DFT results

According to r²SCAN, La2Au2Sn (P4/mbm) has a states at the Fermi level per eV per atom of its element (La 5d) of 0.65, a states at the Fermi level per eV per atom of its element (La 4f) of 0.093, a states at the Fermi level per eV per atom of its element (Au 5d) of 0.043, a states at the Fermi level per eV per atom of its element (Sn 5s) of 0.031 and a states at the Fermi level per eV per atom of its element (Sn 5p) of 0.41.
According to r2SCAN+rVV10, InGe2SbTe5 (P3m1) has a states at the Fermi level per eV per atom of its element (Te 5s) of 0.010 and a states at the Fermi level per eV per atom of its element (Te 5p) of 0.30.
According to r²SCAN, monoclinic Ni2PdTe2 (C2/c, no. 15) has a states at the Fermi level per eV per atom of its element (Ni 3d) of 0.77, a states at the Fermi level per eV per atom of its element (Pd 4d) of 0.40, a states at the Fermi level per eV per atom of its element (Te 5s) of 0.038 and a states at the Fermi level per eV per atom of its element (Te 5p) of 0.47.
According to r²SCAN, tetragonal NbRu2Zn (P4/mmm, no. 123) has a states at the Fermi level per eV per atom of its element (Nb 4d) of 0.26, a states at the Fermi level per eV per atom of its element (Ru 4d) of 0.50 and a states at the Fermi level per eV per atom of its element (Zn 3d) of 0.020.
At the r2SCAN+U level, tetragonal LaMnO4Sr (I4mm, no. 107) shows a states at the Fermi level per eV per atom of its element (Sr 4d) of 0.013, a states at the Fermi level per eV per atom of its element (La 5d) of 0.018, a states at the Fermi level per eV per atom of its element (La 4f) of 0.008, a states at the Fermi level per eV per atom of its element (Mn 3d) of 0.43 and a states at the Fermi level per eV per atom of its element (O 2p) of 0.12.
According to r²SCAN, tetragonal GaRh2Zn2 (P4/mbm, no. 127) has a states at the Fermi level per eV per atom of its element (Rh 4d) of 0.36, a states at the Fermi level per eV per atom of its element (Zn 3d) of 0.006, a states at the Fermi level per eV per atom of its element (Ga 4s) of 0.062 and a states at the Fermi level per eV per atom of its element (Ga 4p) of 0.24.
At the r²SCAN level, monoclinic Rh2Cm5O12 (C2/m, no. 12) shows a states at the Fermi level per eV per atom of its element (Rh 4d) of 0.90, a states at the Fermi level per eV per atom of its element (Cm 6d) of 0.034, a states at the Fermi level per eV per atom of its element (Cm 5f) of 0.37 and a states at the Fermi level per eV per atom of its element (O 2p) of 0.23.
According to r²SCAN, YbPtGe (Pnma) has a states at the Fermi level per eV per atom of its element (Yb 5d) of 0.38, a states at the Fermi level per eV per atom of its element (Yb 4f) of 1.56, a states at the Fermi level per eV per atom of its element (Pt 5d) of 0.28, a states at the Fermi level per eV per atom of its element (Ge 4s) of 0.036 and a states at the Fermi level per eV per atom of its element (Ge 4p) of 0.51.
According to r²SCAN, Hf3Zr3CoAs2 (P-62m) has a states at the Fermi level per eV per atom of its element (Hf 5d) of 0.72, a states at the Fermi level per eV per atom of its element (Zr 4d) of 0.80, a states at the Fermi level per eV per atom of its element (Co 3d) of 0.72, a states at the Fermi level per eV per atom of its element (As 4s) of 0.007 and a states at the Fermi level per eV per atom of its element (As 4p) of 0.052.
At the r²SCAN level, triclinic Au4CuPd7 (P-1, no. 2) shows a states at the Fermi level per eV per atom of its element (Pd 4d) of 1.14, a states at the Fermi level per eV per atom of its element (Cu 3d) of 0.27 and a states at the Fermi level per eV per atom of its element (Au 5d) of 0.25.
According to r²SCAN, hexagonal TeTi (P-6m2, no. 187) has a states at the Fermi level per eV per atom of its element (Ti 3d) of 0.48, a states at the Fermi level per eV per atom of its element (Te 5s) of 0.00 and a states at the Fermi level per eV per atom of its element (Te 5p) of 0.005.
At the r²SCAN level, orthorhombic Ba3Ge2Sn2 (Immm, no. 71) shows a states at the Fermi level per eV per atom of its element (Ba 5d) of 0.58, a states at the Fermi level per eV per atom of its element (Sn 5s) of 0.036, a states at the Fermi level per eV per atom of its element (Sn 5p) of 0.41, a states at the Fermi level per eV per atom of its element (Ge 4s) of 0.12 and a states at the Fermi level per eV per atom of its element (Ge 4p) of 0.48.
At the r²SCAN level, rhombohedral Al4Co2Ir (R-3m, no. 166) shows a states at the Fermi level per eV per atom of its element (Co 3d) of 1.12, a states at the Fermi level per eV per atom of its element (Ir 5d) of 0.46 and a states at the Fermi level per eV per atom of its element (Al 3p) of 0.24.
At the r²SCAN level, cubic Au4Sb3Sn (Pm-3m, no. 221) shows a states at the Fermi level per eV per atom of its element (Au 5d) of 0.11, a states at the Fermi level per eV per atom of its element (Sn 5s) of 0.052, a states at the Fermi level per eV per atom of its element (Sn 5p) of 0.57, a states at the Fermi level per eV per atom of its element (Sb 5s) of 0.045 and a states at the Fermi level per eV per atom of its element (Sb 5p) of 0.57.
At the r²SCAN level, tetragonal AsCa2Pd4Sn3 (P-4m2, no. 115) shows a states at the Fermi level per eV per atom of its element (Ca 3d) of 0.33, a states at the Fermi level per eV per atom of its element (Pd 4d) of 0.27, a states at the Fermi level per eV per atom of its element (Sn 5s) of 0.071, a states at the Fermi level per eV per atom of its element (Sn 5p) of 0.58, a states at the Fermi level per eV per atom of its element (As 4s) of 0.093 and a states at the Fermi level per eV per atom of its element (As 4p) of 0.39.
According to r²SCAN, hexagonal Al3Au2CuZr3 (P-62m, no. 189) has a states at the Fermi level per eV per atom of its element (Zr 4d) of 0.73, a states at the Fermi level per eV per atom of its element (Cu 3d) of 0.086, a states at the Fermi level per eV per atom of its element (Au 5d) of 0.12 and a states at the Fermi level per eV per atom of its element (Al 3p) of 0.16.